With r²SCAN, against HSE06's band edges, we obtain for interstitial Al in Hf2ON2 [P1] a trap depth of the deepest defect level, relative to the nearest band edge of 0.56 eV.